First-principles data

The P(Ge)–V(Si) complex in zinc-blende GeSi in F-43m (an ordered alloy, charge -1, spin 1, about C3v symmetry, nucleus: Ge with 4 Si at 2.40 to 2.42 Å, 4.12 Å from the atom with the most spin, mean of 6 alike) was studied in r²SCAN on HSE06 geometries (remark: the ground state is unsure; the isotropic part lacks core polarization), where its isotropic ⁷³Ge hyperfine coupling a equals -5.15 MHz and its axial ⁷³Ge hyperfine coupling b (A∥ = a + 2b) equals -0.94 MHz.